r2SCAN+rVV10 predicts that C₂₄H₂₄CuN₆O₈S₂ (space group P-1) has a mean Bader charge on nitrogen atoms of -0.74 e, a mean Bader charge on hydrogen atoms of 0.25 e, a mean Bader charge on copper atoms of 1.21 e, a mean Bader charge on carbon atoms of 0.06 e, a mean Bader charge on oxygen atoms of -1.37 e and a mean Bader charge on sulfur atoms of 3.38 e.

r²SCAN gives Sc4IrPt5 (space group C2/m) a mean Bader charge on scandium atoms of 1.68 e, a mean Bader charge on iridium atoms of -1.03 e and a mean Bader charge on platinum atoms of -1.13 e.

r²SCAN predicts that TiPd4Zn2Sn (space group P4/mmm) has a mean Bader charge on titanium atoms of 1.56 e, a mean Bader charge on palladium atoms of -0.74 e, a mean Bader charge on zinc atoms of 0.37 e and a mean Bader charge on tin atoms of 0.65 e.

r²SCAN predicts that Pd₄PtBi (space group C2/m) has a mean Bader charge on palladium atoms of -0.10 e, a mean Bader charge on platinum atoms of -0.39 e and a mean Bader charge on bismuth atoms of 0.79 e.

r²SCAN gives BaMg2Ge (space group P4/nmm) a mean Bader charge on barium atoms of 1.10 e, a mean Bader charge on magnesium atoms of 0.79 e and a mean Bader charge on germanium atoms of -2.69 e.

r²SCAN predicts that Ca₄NiAg (space group C2/c) has a mean Bader charge on calcium atoms of 1.15 e, a mean Bader charge on nickel atoms of -2.21 e and a mean Bader charge on silver atoms of -2.40 e.

r²SCAN gives Ba3Zn9Al2 (space group Immm) a mean Bader charge on barium atoms of 1.17 e, a mean Bader charge on zinc atoms of -0.50 e and a mean Bader charge on aluminum atoms of 0.51 e.

r²SCAN gives MoPd2Si3 (space group Pmc21) a mean Bader charge on molybdenum atoms of 0.28 e, a mean Bader charge on palladium atoms of -0.67 e and a mean Bader charge on silicon atoms of 0.35 e.

r2SCAN+rVV10 predicts that K₂AgCuCl₄ (space group Imma) has a mean Bader charge on potassium atoms of 0.84 e, a mean Bader charge on silver atoms of 0.57 e, a mean Bader charge on copper atoms of 0.62 e and a mean Bader charge on chlorine atoms of -0.72 e.

r²SCAN gives Pd2Ag2Zn (space group I4/mmm) a mean Bader charge on palladium atoms of -0.31 e, a mean Bader charge on silver atoms of 0.06 e and a mean Bader charge on zinc atoms of 0.51 e.

r²SCAN predicts that YMgRu (space group P-62m) has a mean Bader charge on yttrium atoms of 1.50 e, a mean Bader charge on magnesium atoms of 1.42 e and a mean Bader charge on ruthenium atoms of -2.92 e.

r2SCAN+rVV10 predicts that C₇H₈N₂S (space group P2₁/c) has a mean Bader charge on carbon atoms of 0.16 e, a mean Bader charge on hydrogen atoms of 0.21 e, a mean Bader charge on nitrogen atoms of -1.32 e and a mean Bader charge on sulfur atoms of -0.16 e.